Calculated properties

C2/m Y2Si2O7 (010) covered by P2_1/c Pt5Se4 (001) was studied in r2SCAN+rVV10, where its shortest nearest-neighbor distance across the interface equals 2.26 Å and its dipole potential step across the interface equals 1.55 eV.
Within r2SCAN+rVV10, R-3m CuRhO2 (01-12) covered by Pm-3m TbMg (100) is found to have a shortest nearest-neighbor distance across the interface of 2.15 Å and a dipole potential step across the interface of -1.43 eV.
P2_13 ZrOS (100) covered by I4/mmm VNi3 (001) was studied in r2SCAN+rVV10, where its shortest nearest-neighbor distance across the interface equals 1.89 Å and its dipole potential step across the interface equals 0.55 eV.
Within r2SCAN+rVV10, P63/mmc RhTe(10-11) on P-6m2 InSe(0001) is found to have a shortest nearest-neighbor distance across the interface of 3.09 Å and a dipole potential step across the interface of 0.14 eV.
Within r2SCAN+rVV10, R-3m AgScO2 (01-12) covered by P-3m1 PtSe2 (0001) is found to have a shortest nearest-neighbor distance across the interface of 2.93 Å and a dipole potential step across the interface of 0.17 eV.
Within r2SCAN+rVV10, P-6m2 InSe (0001) covered by Fm-3m PtIn2 (111) is found to have a shortest nearest-neighbor distance across the interface of 3.03 Å and a dipole potential step across the interface of -0.15 eV.
Pbam PbZrO3 (001) covered by Fd-3m C (100) was studied in r2SCAN+rVV10, where its shortest nearest-neighbor distance across the interface equals 1.44 Å.
Within r2SCAN+rVV10, P2_1/m V2O5 (001) covered by P6_3/mmc Zn (0001) is found to have a shortest nearest-neighbor distance across the interface of 1.95 Å and a dipole potential step across the interface of -2.80 eV.